orthorhombic Pr2 Pt3 Si5 [Ibam, #72] was studied in DFT-r2SCAN, where its theoretical density equals 9.41 g cm⁻³, its signed distance to the hull of all other phases (positive above) equals -22 meV atom⁻¹ and its N(E_F) equals 0.22 per eV per atom.
Within DFT-PBEsol, tetragonal In2 N1 Zr4 [I4₁/amd, #141] is found to have a theoretical density of 7.61 g cm⁻³, a signed distance to the hull of all other phases (positive above) of 34 meV atom⁻¹ and a N(E_F) of 0.45 per eV per atom.
orthorhombic Ba1 Ge2 Ru2 [Fddd, #70] was studied in DFT-r2SCAN, where its theoretical density equals 7.44 g cm⁻³, its signed distance to the hull of all other phases (positive above) equals -124 meV atom⁻¹, its atomisation energy per atom equals 5.01 eV/atom and its N(E_F) equals 0.27 per eV per atom.
Within DFT-r2SCAN, double perovskite Ba₂ScNbO₆ is found to have a theoretical density of 6.04 g cm⁻³, a signed distance to the hull of all other phases (positive above) of -88 meV atom⁻¹ and an atomisation energy per atom of 6.58 eV/atom.